Simulation summary

1,2,4-triazole adsorbed on bare Mo(110) (0.89 intact molecules per nm²) was studied in rev-vdW-DF2 (remark: the same calculation in r2SCAN+rVV10 missed its lab check), where its E_slab+ads − E_slab − E_ads,free equals -2.12 eV. A Zn atom (neighbours O at 1.82, 1.84 and 2.01 Å; nearest metal Zn at 2.90 Å; 2.44 Å from the defect) at an O vacancy (charge +2; the missing O was bonded to 2 Ga and 2 Zn; nearest metals Zn at 2.1 Å, Ga at 2.3 Å, Ga at 2.4 Å, Zn at 2.4 Å and Ga at 2.9 Å) in InGaZnO₄ in a low-density amorphous state at 5.53 g/cm³ was studied in LAK ΔSCF on r2SCAN geometries (remark: not checked against measurements; a learned potential made the glass; without the cell's charged background, about 0.2 eV higher per unit of positive charge), where its Zn 2p core-level binding energy shift relative to the Zn average in the defect-free film equals 0.65 eV. Within r2SCAN+rVV10, MgCp2 adsorbed on fluorinated β-Ga2O3(010), with 2.9 terminal F and 8.7 bridging F per nm² (coverage 0.73 per nm², intact) (remark: partly dissociated, with a bond stretched by over 18%; the surface is metastable, as it has a lower form; a bond of the surface opens) is found to have a surface deformation energy of 4.01 eV, an energy cost of distorting the adsorbate from its free geometry to its adsorbed geometry of 4.79 eV, an interaction energy between the deformed adsorbate and the deformed surface of -12.25 eV and an Ec^nl contribution to E_ads of -0.78 eV. Within r2SCAN+rVV10, the band of the antisymmetric Si-H stretch of SiH3 bonded to Ge (4 modes per cell) at the reacting site after the step Si2H6(g) → SiH3* + SiH3* (at neighbouring atoms of two dimers in one row (bare Ge and bare Ge)) on H/Si(001)-(2×1) (fully covered apart from the reacting sites) (A_cell = 2.4 nm²) (remark: the product may have lower forms) is found to have an ω_harm (lowest mode of the band) of 2207 cm^-1, an ω_harm (highest mode of the band) of 2222 cm^-1, a ν̃_harm (E ⊥ surface) of 2220 cm^-1 and a band position (harmonic, electric vector parallel to the surface) of 2213 cm^-1.